First-principles data

Ti3Ga [Pm-3m] was studied in SG4 (remark: doubtful), where its mean Fermi velocity equals 2.031 10⁵ m/s.